DFT results

amorphous NiAl (atomic ratio Ni:Al = 80:20); DFT-r2SCAN (remark: a learned potential made the glass); density: 7.768 g/cm³; mean coordination: 12.265; mean bond length: 2.501 Å; formation energy: -0.169 eV/atom
amorphous Ge–Sb–Te–Se (25 at.% Ge, 9 at.% Sb, 40 at.% Te and 26 at.% Se); r2SCAN+rVV10 (remark: a learned potential made the glass); density: 5.081 g/cm³; Young's modulus: 19.203 GPa; mean coordination: 2.633; mean bond length: 2.599 Å; formation energy: -0.051 eV/atom